Within PBEsol, beta-YAl3 in R-3m, rhombohedral is found to have a DOS within ~0.4 eV of EF of 0.343 states/eV per atom. Within HSE06+D3(BJ), La5C in R-3m is found to have a DOS within ~0.2 eV of EF of 0.779 states/eV per atom.